Q: What does r2SCAN+rVV10 give for a top Ni atom (originally bonded to 5 Cl) carrying 2 I (the surface has 2 Cl fewer) on (10-14) NiCl2 (lateral cell area of 1.44 nm²)?
A: The Bader charge of the Ni atom is 0.95 e, the total Bader charge of the ligands is -0.65 e, the outward displacement of the Ni atom is 0.14 Å, the length of the Ni atom's shortest bond to the surface is 2.29 Å and the number of the Ni atom's remaining bonds to the surface is 3.

Task: estimate the HSE06 result for Ni substituting for Mo in free-standing monolayer 2H-MoS2 (remark: such sites, shapes and spins missed their lab check).
Answer: Bader charge of the Ni atom (charge -1) 0.77 e, distance from the Ni atom to its nearest neighbour, S (charge -2) 2.36 Å and Bader charge of the Ni atom (charge -2) 0.79 e